Simulation summary

r²SCAN run on Ru10TiTa [#44] finished: mean distance from Ti to its 12 nearest neighbours = 2.718 Å
r²SCAN run on Cu2Ti3AgPt4 [#47] finished: mean distance from Ti to its 12 nearest neighbours = 2.793 Å
r²SCAN run on TiYB4 [#51], (2,2) superlattice finished: mean distance from Ti to its 12 nearest neighbours = 2.514 Å